DFT results

We ran r²SCAN+rVV10 on YBiO3 (yttrium bismuth oxide) [R3c, no. 161] and found that its net magnetic moment μ is 0.00 μB per atom.
We ran r2SCAN on Ni27CdSi26 (nickel cadmium silicide) [Pm-3m, no. 221] and found that its net magnetic moment μ is 0.00 μB per atom.
We ran r2SCAN on LiBO2 [I-42d] and found that its net magnetic moment μ is 0.00 μB per atom.
When K2PbBi2 intermetallic [C2/m, no. 12] is calculated with r²SCAN+rVV10, the net magnetic moment μ is 0.00 μB per atom.